DFT results

[r2SCAN, with independent particles] NbFe₂B₄ (No. 71): Im(ñ) of the film at 193 nm = 2.13, thin-film refractive index (n) at λ = 193 nm = 2.26, thickness giving an optical density (OD) of 3 at a wavelength of 193 nm = 49 nm
[DFT-r2SCAN] La₃Ta₂N₆ (101) surface (No. 139): γ_surf = 1.3 J m⁻²
[DFT-r2SCAN] Pt₃Si₂ (131) surface (No. 63): γ_surf = 1.4 J m⁻²
[HSE06 with spin-orbit coupling where it matters, at 300 K] ZnAlSbTe (No. 31): HSE06 hole DOS mass = 0.48 m₀